{"formula": "p(2×2)-O/Ir(111) (0.25 ML, fcc hollow)", "case": "surface Ir atom (bonded to 9 Ir, and to S of the adsorbate; 1.2 Å below the adsorbate-free surface's top heavy atom) beside intact adsorbed H2S, coverage 0.98 per nm²", "xc": "PBEsol ΔSCF on r2SCAN+rVV10 geometries", "core-level Ir 4f7/2 binding energy (from the Fermi level, calibrated to one measured line) [eV]": 60.52, "core-level Ir 4f7/2 binding-energy shift (relative to the substrate's own line) [eV]": -0.29}